First-principles data

According to hybrid DFT (HSE06), diffusion of the B interstitial or interstitialcy along the Σ5 (310)[001] symmetric tilt grain boundary in diamond-cubic Si (charge state 0) (remark: not checked against measurements; a filled level lies in the conduction band, so the defect's own charge may not be the cell's) has an E(segregated defect) − E(same defect in bulk Si) of -1.13 eV.